Computed values

β-Si₃N₄, B atom occupying a Si lattice site next to a vacant N site, on the N site with 3 Si neighbours at a mean 1.73 Å, net spin 1 μB at charge +1 and 0 μB at charge 0; r2SCAN (remark: one charge is never the lowest (negative U); such barriers missed their lab check, and real ones can be far lower); classical capture barrier from the configuration-coordinate curves (electron capture at charge +1): 1.85 eV
SiCl₄(ads) on (Ni,Si)-terminated NiSi(111) with preadsorbed Ni (7.8 nm⁻²), 1.16 nm² cell; rev-vdW-DF2; shortest bond from adsorbate Cl to surface Ni: 2.32 Å; longest Cl-Si bond length within the adsorbate: 2.07 Å
iridium (100) substrate carrying an adsorbed layer of atomic silicon, 1.19 nm² cell; rev-vdW-DF2 (remark: at best metastable in rev-vdW-DF2); mean formation energy per adsorbate (13.4 per nm², against SiH4(g) and H2(g)): -1.34 eV
anatase TiO₂, Sc atom occupying a Ti lattice site, net spin 1 μB at charge 0 and 0 μB at charge -1; DD-r2SCAN (remark: the same atoms are lower as another defect; the host also self-traps holes; such values missed their lab check); vertical photoionization energy (hole release from charge 0): 2.49 eV
adsorbed RuCl₂(CO)₂ on Al/Ru-terminated RuAl(110); optB88-vdW//rev-vdW-DF2 (remark: the same calculation in rev-vdW-DF2 missed its lab check); formation energy (against Ru(s), CH4(g), H2O(g), HCl(g) and H2(g)): -0.24 eV
ruthenium (0001) surface with a quarter monolayer of oxygen adsorbed at hcp sites in a (2×2) pattern, reaction InMe3 → InMe2* + Me* (dissociative adsorption), 1.01 nm² cell; rev-vdW-DF2//r2SCAN+rVV10 (remark: not checked against measurements); adsorption energy before reaction (negative if bound): -1.08 eV; reaction energy (from the separated reactants to the product): -1.52 eV
N dangling bond (backed by two Si) with added H near the interface of SiO2 on Si3N4 (model 2), 1.6 Å into the amorphous Si3N4 from interface 2; HSE06 (remark: one site in one model; shallow levels aren't counted; a lower structure may be missing); stable charge across the gap of amorphous Si3N4: 0.00 e
otherwise H-covered Si(111), reaction Si3H8(g) → Si2H5* + SiH3* (dissociative adsorption) at two neighbouring top atoms (bare Si and bare Si), 1.15 nm² cell; r2SCAN+rVV10; Si-Si distance at the transition state (a bond that the reaction forms, shorter of two): 2.50 Å; Si-Si distance at the transition state (a bond that the reaction forms, longer of two): 3.08 Å; Si-Si distance at the transition state (a bond that the reaction breaks): 2.48 Å; lower bound on the transition state's imaginary frequency: 344 cm-1